Calculated properties

At the GAM level, a neutral nitrogen vacancy (site 2 of 5) in orthorhombic ordered Ga0.125Al0.875N (Fmm2, no. 42) (pure-element reservoirs, 64-atom supercell) (remark: doubtful: it includes the strain energy of another functional's geometry) shows an E_form of 3.57 eV.
At the hybrid DFT (HSE06) level, Cu substituting for Si in Al2SiO5 (Pnnm) (1 in 4) shows a ΔE_sub of 10.94 eV.
At the GAM level, a neutral H interstitial in MgCdZn4Te6 (P1) (36-atom cell, from the pure elements) (remark: doubtful: it includes the strain energy of another functional's geometry) shows an E_form of 2.34 eV.
At the DFT (r2SCAN) level, GeBi2Se4 (R-3m) shows an average electron effective mass of 0.17 m0.